Computed values

Q: What does LDA give for ordered SnS1.5Te0.5 [R-3m]?
A: The volume is 24.7 A^3/atom.

Q: What does PBEsol give for the ordered Mg0.2Cd0.2Zn0.6Se (11-20) surface [R3m] (film thickness 4.1 Å)?
A: The specific surface energy is 0.32 J m⁻².

Task: estimate the LAK result for a neutral vacant palladium site in orthorhombic palladium monosilicide (supercell of 32 atoms).
Answer: DOS within ~0.4 eV of EF 0.249 states/eV per atom

Task: estimate the PBEsol result for the Co2NiSi6 (100) surface [Immm] (film thickness 5.6 Å).
Answer: mean distance to the closest neighbouring atom 2.286 Å, height difference between the highest and lowest nuclei in the film 3.775 Å and shortest interatomic distance 2.276 Å

Q: What does PET-MAD-S 1.6 (machine-learned potential) give for the BAlNP (11-20) surface [R3m] (film thickness 7.9 Å)?
A: The specific surface energy is 1.55 J m⁻².

Task: estimate the PBEsol result for the monoclinic InGaO3 (100) surface [C2/m] (film thickness 6.4 Å).
Answer: specific surface energy 0.48 J m⁻²

Task: estimate the HSE06@PBE result for ordered Mg0.5Zn0.5Se [R3m].
Answer: calculated direct band gap 2.804 eV

Task: estimate the LDA result for the Ni2MnFe (110) surface [P4/mmm] (film thickness 5.6 Å).
Answer: work function φ 4.49 eV

Task: estimate the PET-OMAD-S+D3(BJ) (machine-learned potential) result for ordered SnS1.4Se0.6 [Cm].
Answer: lowest optical-branch frequency at the BZ center (negative for an imaginary mode) 37.29 cm-1

Task: estimate the PBE result for the NiAg (11-20) surface [P-6m2] (film thickness 6.8 Å).
Answer: calculated band gap 0.00 eV

Q: What does PBE give for the rock salt zirconium mononitride (001) surface [Fm-3m] (film thickness 6.9 Å)?
A: The work function φ is 2.31 eV.
As measured, ZrN (Fm-3m) has a work function of 3.9 eV.

Q: What does PBEsol give for the ordered W0.5Mo0.5 (010) surface [Imma] (film thickness 4.4 Å)?
A: The mean distance to the closest neighbouring atom is 2.566 Å, the height difference between the highest and lowest nuclei in the film is 2.065 Å and the shortest interatomic distance is 2.566 Å.

Q: What does WC give for a nanosheet of silicon monoarsenide?
A: The valence band maximum below the vacuum level is 5.28 eV.

Q: What does PET-OMat-S (machine-learned potential) give for PdNiBi2 [P-3m1] (remark: without LO-TO splitting)?
A: The highest phonon wavenumber at q = 0 (without LO–TO splitting) is 198 cm-1.

Task: estimate the PBEsol result for neutral sulfur on the selenium site in a sheet of ordered GaSe0.5S0.5 (supercell of 36 atoms) (remark: doubtful).
Answer: valence band maximum below the vacuum level 5.93 eV

Q: What does PBEsol give for the In2GaP3 (11-20) surface [P3m1] (film thickness 8.1 Å)?
A: The mean distance to the closest neighbouring atom is 2.427 Å, the height difference between the highest and lowest nuclei in the film is 6.790 Å and the shortest interatomic distance is 2.321 Å.

Task: estimate the PBE result for the ordered Hg0.8Zn0.2Te (100) surface [I-4m2] (film thickness 4.6 Å).
Answer: EA 3.78 eV

Task: estimate the SevenNet-l3i5 (machine-learned potential) result for a neutral vacant gallium site (site 1 of 2) in ordered Al0.5Ga0.5N [P3m1] (32-atom host supercell, chemical potentials taken from the elemental phases).
Answer: formation enthalpy 7.18 eV

Q: What does PBE give for the Ga5AlN6 (10-10) surface [P31m] (film thickness 14.4 Å)?
A: The EA is 3.96 eV.

Task: estimate the PBE result for Ta3ZrNb2Sn2 [Pmm2] (remark: doubtful: it includes the strain energy of another functional's geometry).
Answer: formation energy referenced to the Pmm2 phases of Ta3Nb3Sn2 and Ta3Zr3Sn2 19.42 meV per atom

Q: What does PBE give for manganese on the ruthenium site (next to 1 Ge, 6 Ru and 6 Si) in ordered RuGe0.25Si0.75 [R3] (x_Mn = 6.25%)?
A: The lattice constant a is 6.713 Å, the c-axis length is 8.328 Å, the mean dopant–neighbour distance over the 13 closest atoms is 2.699 Å and the relative change in volume per atom is -0.680 %.

Q: What does PW91 give for BaCaMg8Y2 [P3m1] (remark: doubtful: it includes the strain energy of another functional's geometry)?
A: The formation energy referenced to the P-6m2 phases of CaMg4Y and BaMg4Y is 3.533 meV per atom.

Task: estimate the PET-MAD-S 1.6+D3(BJ) (machine-learned potential) result for a sheet of Bi4SSe3Te2 [C2/m] (2 layers).
Answer: energy of cleavage 0.33 J m⁻²

Task: estimate the PBE result for KNi2Se2 [I4/mmm].
Answer: DOS within ~0.4 eV of EF 1.045 states/eV per atom